AsNbPTa (#44), (010) face, 10.2 Å slab
functional: PBE
remark: doubtful: it includes the strain energy of another functional's geometry
γ_surf: 2.49 J/m²

Mg5O6Zn (#12), (100) face, 9.0 Å slab
functional: PW91
remark: doubtful: it includes the strain energy of another functional's geometry
γ_surf: 2.28 J/m²

W2Ag (P-3m1), (11-20) surface, 4.6 Å film
functional: LDA
remark: doubtful: it includes the strain energy of another functional's geometry
γ_surf: 2.69 J/m²

baddeleyite-type NOTa, (001) face, 7.7 Å slab
functional: PBE
γ_surf: 1.53 J/m²

CHf2N3Zr2 (#164), (11-20) face, 7.9 Å slab
functional: LDA
remark: doubtful: it includes the strain energy of another functional's geometry
γ_surf: 3.36 J/m²

Ga2Ge2ScZr (#38), (010) face, 5.8 Å slab
functional: LDA
remark: doubtful: it includes the strain energy of another functional's geometry
γ_surf: 1.52 J/m²

TiW2 (#164), (11-20) face, 11.1 Å slab
functional: EAM (force field)
γ_surf: 2.06 J/m²

trigonal Te (P3121), (0001) surface, 10.0 Å film
functional: PBE
γ_surf: 0.34 J/m²

Heusler Co2MnSi (#225), (110) face, 7.9 Å slab
functional: r2SCAN
remark: doubtful: it includes the strain energy of another functional's geometry
γ_surf: 2.52 J/m²

BaHfS3 (#156), (11-20) face, 6.7 Å slab
functional: PET-OMat-S (machine-learned potential)
γ_surf: -0.06 J/m²

LaYO3 (P21/m), (010) surface, 7.5 Å film
functional: WC
remark: doubtful: it includes the strain energy of another functional's geometry
γ_surf: 1.29 J/m²

Nb3Zr (#65), (010) face, 12.0 Å slab
functional: ADP (force field)
γ_surf: 1.27 J/m²

AlInN2 (#160), (11-20) face, 8.2 Å slab
functional: PBEsol
γ_surf: 1.57 J/m²

hexagonal La2O3, (11-20) face, 7.8 Å slab
functional: SevenNet-0 (machine-learned potential)
γ_surf: 0.87 J/m²

BiSb (#160), (11-20) face, 4.4 Å slab
functional: PET-MAD-S 1.6 (machine-learned potential)
γ_surf: 0.26 J/m²

InTl (#166), (11-20) face, 7.0 Å slab
functional: PBE
γ_surf: 0.29 J/m²

AlAsInSb (#160), (11-20) face, 3.9 Å slab
functional: PBE
γ_surf: 0.19 J/m²

NiPtSi2 (#99), (110) face, 4.6 Å slab
functional: LDA
remark: doubtful: it includes the strain energy of another functional's geometry
γ_surf: 1.09 J/m²

In4GaTe5 (C2/m), (100) surface, 18.6 Å film
functional: PBEsol
γ_surf: 0.41 J/m²

NaCl-type InTe, (001) face, 9.4 Å slab
functional: PBE
γ_surf: 0.19 J/m²

Lu2O3 (#164), (0001) face, 16.9 Å slab
functional: SevenNet-l3i5 (machine-learned potential)
γ_surf: 0.76 J/m²

Al2PSb (#156), (11-20) face, 10.2 Å slab
functional: PBEsol
γ_surf: 0.54 J/m²

LiPN2 (I-42d), (110) surface, 8.1 Å film
functional: PBE+D3(BJ)
remark: doubtful: it includes the strain energy of another functional's geometry
γ_surf: 2.36 J/m²

ZrTiSi4 (F222), (110) surface, 6.4 Å film
functional: PET-OMAD-S (machine-learned potential)
γ_surf: 2.13 J/m²

gamma-AlTi, (101) face, 13.9 Å slab
functional: PBE
γ_surf: 1.70 J/m²

BiIn (#129), (100) face, 7.3 Å slab
functional: PBEsol
γ_surf: 0.46 J/m²

C2NbTa (#187), (11-20) face, 3.7 Å slab
functional: BLYP
remark: doubtful: it includes the strain energy of another functional's geometry
γ_surf: 1.78 J/m²

rhombohedral O3V2, (0001) face, 4.8 Å slab
functional: PBE
γ_surf: 1.42 J/m²

alpha-Al2O3, (0001) face, 6.6 Å slab
functional: rigid-ion Morse (force field)
γ_surf: 2.66 J/m²
observed: Al2O3 (R-3c): mean surface energy 1 J/m² (from equilibrium with liquid nickel, sessile drop)

F4Pd (#109), (110) face, 9.3 Å slab
functional: PBE
γ_surf: 0.84 J/m²

PbSSnTe (#160), (11-20) face, 6.5 Å slab
functional: PBEsol
γ_surf: 0.43 J/m²

PTa (#187), (11-20) face, 13.1 Å slab
functional: MACE-MPA-0 (machine-learned potential)
γ_surf: 2.01 J/m²